{"formula": "orthorhombic PbZrO3(011)/orthorhombic Sr3P4(010) stack", "xc": "r2SCAN+rVV10", "separation work [J m⁻²]": 1.23, "minimum atom–atom distance between film and substrate [Å]": 2.43, "interface dipole [eV]": 0.588}
{"formula": "Pn-3m Ag2O(110) on Pm-3m LaAlO3(110)", "xc": "r2SCAN+rVV10", "separation work [J m⁻²]": 1.19, "minimum atom–atom distance between film and substrate [Å]": 2.21, "interface dipole [eV]": -0.421}
{"formula": "cubic NdZn(100)/orthorhombic Bi2S3(100) stack", "xc": "r2SCAN+rVV10", "remark": "this method failed a lab check: work of separation", "separation work [J m⁻²]": 1.99}
{"formula": "Al solute in Cu at 900 K", "xc": "DFT-r2SCAN", "Gibbs free energy of grain boundary segregation [eV]": -0.152, "segregation energy at the most favorable site [eV]": -0.232, "volume misfit of the solute atom [Å³]": 2.64}
{"formula": "P4/nmm Ta2Se(001) on F-43m ZnTe(110)", "xc": "r2SCAN+rVV10 with HSE06 band edges", "remark": "this method failed a lab check: a barrier's change between two metals on one substrate", "electron injection barrier [eV]": 0.562, "hole injection barrier [eV]": 1.47}
{"formula": "2D heterostructure MoTe2/MoS2", "xc": "r2SCAN+rVV10 with HSE06 band edges", "CBM of the top layer relative to the bottom layer [eV]": 0.387}
{"formula": "Nb2CP MAX phase", "xc": "DFT-PBEsol", "magnetic moment per atom [μB per atom]": 0.0}
{"formula": "rhombohedral RbLuSe2(10-14)/tetragonal ZrSiO4(110) stack", "xc": "r2SCAN+rVV10", "separation work [J m⁻²]": 0.443, "minimum atom–atom distance between film and substrate [Å]": 2.31, "interface dipole [eV]": -0.406}
{"formula": "HfO2 covered by SrTi", "xc": "DFT-r2SCAN", "remark": "a learned potential made the glass", "vacuum work function of the separated metal slab [eV]": 2.78, "work of adhesion Wad for rigid separation [J m⁻²]": 2.94}
{"formula": "Pm-3n Nb3Sn(111) on P-3m1 TiTe2(0001)", "xc": "r2SCAN+rVV10", "separation work [J m⁻²]": 1.90, "minimum atom–atom distance between film and substrate [Å]": 2.80, "Φ(film) − Φ(substrate) [eV]": -1.27}
{"formula": "cubic Ag(110)/cubic GaSb(110) stack, coincidence cell 4", "xc": "r2SCAN+rVV10", "minimum atom–atom distance between film and substrate [Å]": 2.51, "interface dipole [eV]": -0.247}
{"formula": "F-43m AlP(110) on P63/mmc YSF(10-10)", "xc": "r2SCAN+rVV10 with HSE06 band edges", "VBM of the film relative to the substrate [eV]": 0.640, "CBM of the film relative to the substrate [eV]": -0.628}
{"formula": "Lu on GaP(001)", "xc": "DFT-r2SCAN", "interfacial energy per unit area (γ_int) [J m⁻²]": -3.12}
{"formula": "cubic ScPt3(100)/cubic C(100) stack", "xc": "r2SCAN+rVV10", "minimum atom–atom distance between film and substrate [Å]": 2.10}
{"formula": "PtSi on top of Si(110), with In segregated at the interface", "xc": "DFT-r2SCAN", "interfacial energy per unit area (γ_int) [J m⁻²]": 0.723}
{"formula": "TaN(10-11) (P-6m2)/rhombohedral MoB2(10-14) stack", "xc": "r2SCAN+rVV10", "separation work [J m⁻²]": 4.82, "minimum atom–atom distance between film and substrate [Å]": 2.22, "Φ(film) − Φ(substrate) [eV]": -0.831}